Computed values

Within PBEsol on r2SCAN geometries, Sn dissolved interstitially in a-SiCN:H with 21% H (Fermi level at mid-gap) (remark: not checked against measurements; the glass is a bond-switching model; no lower charge was tried; the guest binds to a flaw of the glass in some cells; this method may prefer other sites) is found to have an energetically favoured charge state of 0.00 e.

an La atom inserted into amorphous SrTiO3 (Fermi level at mid-gap) was studied in r2SCAN+rVV10 on r2SCAN geometries (remark: not checked against measurements; a learned potential made the glass), where its energetically favoured charge state equals 3 e.

interstitial Ge in a-C:H (36 at.% H) (Fermi level at mid-gap) was studied in PBEsol on r2SCAN geometries (remark: not checked against measurements; the glass is a bond-switching model; no lower charge was tried), where its energetically favoured charge state equals 0.00 e.

Within r2SCAN+rVV10 on r2SCAN geometries, an Zn atom inserted into amorphous La2O3 (Fermi level at mid-gap) (remark: not checked against measurements; a learned potential made the glass) is found to have an energetically favoured charge state of 2 e.

Within HSE06 on r2SCAN geometries, substitutional Sc on the Ga site at a pure-screw threading dislocation (b = c) in hexagonal GaN in P63mc, No. 186 (Burgers vector [0001], line along [0001], lowest core structure found, one defect per 10.4 Å of line) (remark: not checked against measurements) is found to have a thermodynamically stable defect charge state at the core, midgap Fermi level of 0.00 e, a most stable charge state in the bulk with the Fermi level at mid-gap of 0.00 e and a (0/-2) transition level above the bulk valence band maximum for the defect at the dislocation core of 2.98 eV.

Iron on the gallium site at the undissociated screw dislocation in cubic GaAs in F-43m, No. 216 (Burgers vector 1/2⟨110⟩, line along ⟨110⟩, core structure: glide set, reconstructed with a double period, one defect per 16.0 Å of line) was studied in HSE06 on r2SCAN geometries (remark: not checked against measurements), where its thermodynamically stable defect charge state at the core, midgap Fermi level equals -1 e, its most stable charge state in the bulk with the Fermi level at mid-gap equals -1 e, its (+1/-1) transition level above the bulk valence band maximum for the defect at the dislocation core equals 0.41 eV and its charge transition level ε(0/-1) in the bulk, relative to the VBM equals 0.36 eV.

Within DD-PBE0 on r2SCAN geometries, an W atom inserted into amorphous HfO2 (Fermi level at mid-gap) (remark: not checked against measurements; a learned potential made the glass) is found to have an energetically favoured charge state of 5 e.

Within HSE06 on r2SCAN geometries, a-SiOₓ, x = 1.75, with a single Co interstitial (Fermi level at mid-gap) (remark: not checked against measurements; the glass is a bond-switching model) is found to have an energetically favoured charge state of 1 e.

Within HSE06 on r2SCAN geometries, Co interstitial at the perfect screw (0°) dislocation in cubic Ge in Fd-3m, No. 227 (Burgers vector 1/2⟨110⟩, line along ⟨110⟩, core structure: glide set, reconstructed with a double period, one defect per 16.1 Å of line) (remark: not checked against measurements; an electronic state is unsure) is found to have a most stable charge state at the dislocation core with the Fermi level 48% of the way up the gap of 0.00 e, a ground-state charge of the defect in bulk material away from the dislocation, Fermi level 48% of the gap above the valence band edge of 1 e and a (+1/0) transition level above the bulk valence band maximum for the defect at the dislocation core of 0.27 eV.

Within HSE06 on r2SCAN geometries, Be on Si's site at the 90° Shockley partial in Si in Fd-3m (Burgers vector 1/6⟨112⟩, line along ⟨110⟩, glide plane (111), core structure: glide set, with the double-period reconstruction, one defect per 15.4 Å of line) (remark: not checked against measurements) is found to have a thermodynamically stable defect charge state at the core, midgap Fermi level of -1 e, a most stable charge state in the bulk with the Fermi level at mid-gap of -2 e, a (0/-1) transition level above the bulk valence band maximum for the defect at the dislocation core of 0.39 eV, a (-1/-2) transition level above the bulk valence band maximum for the defect at the dislocation core of 0.76 eV, a charge transition level ε(0/-1) in the bulk, relative to the VBM of 0.12 eV and a charge transition level ε(-1/-2) in the bulk, relative to the VBM of 0.40 eV.

Within DD-PBE0 on r2SCAN geometries, an extra Be atom in hydrogenated amorphous silicon nitride (SiN:H) with 20% H (Fermi level at mid-gap) (remark: not checked against measurements; the glass is a bond-switching model; no lower charge was tried; the guest binds to a flaw of the glass in some cells) is found to have an energetically favoured charge state of 0.00 e.

an interstitial Ti atom in amorphous hydrogenated silicon nitride, a-SiN:H, containing 20 at.% H (Fermi level at mid-gap) was studied in HSE06 on r2SCAN geometries (remark: not checked against measurements; the glass is a bond-switching model; no lower charge was tried), where its energetically favoured charge state equals 1 e.

Within HSE06 on r2SCAN geometries, interstitial Rh in a-C:H (36 at.% H) (Fermi level at mid-gap) (remark: not checked against measurements; the glass is a bond-switching model) is found to have an energetically favoured charge state of 0.00 e.

Within r2SCAN+rVV10 on r2SCAN geometries, an Co atom inserted into amorphous WO3 (Fermi level at mid-gap) (remark: not checked against measurements; a learned potential made the glass) is found to have an energetically favoured charge state of 2 e.

In-site Sn at the 90° P-core Shockley partial in cubic InP in F-43m, No. 216 (Burgers vector 1/6⟨112⟩, line along ⟨110⟩, glide plane (111), core structure: glide set, with the double-period reconstruction, one defect per 16.7 Å of line) was studied in HSE06 on r2SCAN geometries (remark: not checked against measurements), where its thermodynamically stable defect charge state at the core, midgap Fermi level equals 1 e and its most stable charge state in the bulk with the Fermi level at mid-gap equals 1 e.

Within HSE06 on r2SCAN geometries, B on an interstitial site at the Shockley partial with a 90° angle between Burgers vector and dislocation line in cubic C in Fd-3m, No. 227 (Burgers vector 1/6⟨112⟩, line along ⟨110⟩, glide plane (111), core structure: glide set, with the double-period reconstruction, one defect per 10.1 Å of line) (remark: not checked against measurements) is found to have a thermodynamically stable defect charge state at the core, midgap Fermi level of 0.00 e, a most stable charge state in the bulk with the Fermi level at mid-gap of -1 e, a (+1/0) transition level above the bulk valence band maximum for the defect at the dislocation core of 1.09 eV, a (0/-2) transition level above the bulk valence band maximum for the defect at the dislocation core of 3.36 eV, a (-2/-3) transition level above the bulk valence band maximum for the defect at the dislocation core of 4.57 eV and a charge transition level ε(+1/0) in the bulk, relative to the VBM of 1.15 eV.

an Zn atom inserted into amorphous Zn2SiO4 (Fermi level at mid-gap) was studied in HSE06 on r2SCAN geometries (remark: not checked against measurements; a learned potential made the glass), where its energetically favoured charge state equals 2 e.

an Na atom inserted into amorphous HfSiO4 (Fermi level at mid-gap) was studied in r²SCAN (remark: not checked against measurements; a learned potential made the glass), where its energetically favoured charge state equals 1 e.

Within PBEsol on r2SCAN geometries, an Au atom inserted into amorphous HfSiO4 (Fermi level at mid-gap) (remark: not checked against measurements; a learned potential made the glass) is found to have an energetically favoured charge state of 1 e.

an extra Sn atom in amorphous Si2N2O (Fermi level at mid-gap) was studied in PBEsol on r2SCAN geometries (remark: not checked against measurements; a learned potential made the glass; no lower charge was tried; the guest binds to a flaw of the glass in some cells), where its energetically favoured charge state equals 0.00 e.

Within HSE06 on r2SCAN geometries, an interstitial Ta atom in OSG (SiCOH) with two methyl groups per three Si atoms (Fermi level at mid-gap) (remark: not checked against measurements; the glass is a bond-switching model; a higher charge may be more stable) is found to have an energetically favoured charge state of 1 e.

Within r2SCAN+rVV10 on r2SCAN geometries, a single W interstitial in borosilicate glass containing four B per 15 Si atoms (Fermi level at mid-gap) (remark: not checked against measurements; the glass is a bond-switching model; no lower charge was tried) is found to have an energetically favoured charge state of 0.00 e.

Within r²SCAN, an La atom inserted into amorphous GeO2 (Fermi level at mid-gap) (remark: not checked against measurements; a learned potential made the glass) is found to have an energetically favoured charge state of 1 e.

an extra Ti atom in organosilicate glass (SiCOH) with two methyl groups to three Si (Fermi level at mid-gap) was studied in r²SCAN (remark: not checked against measurements; the glass is a bond-switching model; a higher charge may be more stable), where its energetically favoured charge state equals 1 e.

Cr on Si's site at the Si core of the 90° Shockley partial in SiC in F-43m (Burgers vector 1/6⟨112⟩, line along ⟨110⟩, glide plane (111), core structure: glide set, with the double-period reconstruction, one defect per 12.3 Å of line) was studied in HSE06 on r2SCAN geometries (remark: not checked against measurements), where its thermodynamically stable defect charge state at the core, midgap Fermi level equals 1 e, its most stable charge state in the bulk with the Fermi level at mid-gap equals 0.00 e, its (+1/-1) transition level above the bulk valence band maximum for the defect at the dislocation core equals 1.69 eV and its charge transition level ε(+1/0) in the bulk, relative to the VBM equals 0.12 eV.

Within HSE06 on r2SCAN geometries, B-site Cd at the 30° As-core Shockley partial in cubic BAs in F-43m, No. 216 (Burgers vector 1/6⟨112⟩, line along ⟨110⟩, glide plane (111), core structure: glide set, with its core atoms paired along the line, one defect per 13.5 Å of line) (remark: not checked against measurements) is found to have a thermodynamically stable defect charge state at the core, midgap Fermi level of -1 e, a most stable charge state in the bulk with the Fermi level at mid-gap of -1 e and a charge transition level ε(0/-1) in the bulk, relative to the VBM of 0.25 eV.

Within HSE06 on r2SCAN geometries, an Ge atom inserted into amorphous Si2N2O (Fermi level at mid-gap) (remark: not checked against measurements; a learned potential made the glass; no lower charge was tried; the guest binds to a flaw of the glass in some cells) is found to have an energetically favoured charge state of 0.00 e.

Within HSE06 on r2SCAN geometries, an La atom inserted into amorphous Y2Si2O7 (Fermi level at mid-gap) (remark: not checked against measurements; a learned potential made the glass) is found to have an energetically favoured charge state of 3 e.

an extra Ba atom in amorphous Si2N2O (Fermi level at mid-gap) was studied in r²SCAN (remark: not checked against measurements; a learned potential made the glass; no lower charge was tried; the guest binds to a flaw of the glass in some cells), where its energetically favoured charge state equals 0.00 e.

Within r2SCAN+rVV10 on r2SCAN geometries, an added W atom in a-Si:H (H content 10 at.%) (Fermi level at mid-gap) (remark: not checked against measurements; a learned potential made the glass; no lower charge was tried) is found to have an energetically favoured charge state of 0.00 e.

an Ni atom inserted into amorphous GeO2 (Fermi level at mid-gap) was studied in HSE06 on r2SCAN geometries (remark: not checked against measurements; a learned potential made the glass), where its energetically favoured charge state equals 2 e.

Within HSE06 on r2SCAN geometries, iron on the zinc site at the undissociated screw dislocation in cubic ZnSe in F-43m, No. 216 (Burgers vector 1/2⟨110⟩, line along ⟨110⟩, lowest core structure found, one defect per 16.0 Å of line) (remark: not checked against measurements) is found to have a thermodynamically stable defect charge state at the core, midgap Fermi level of 0.00 e, a most stable charge state in the bulk with the Fermi level at mid-gap of 0.00 e, a (+1/0) transition level above the bulk valence band maximum for the defect at the dislocation core of 0.41 eV and a charge transition level ε(+1/0) in the bulk, relative to the VBM of 0.30 eV.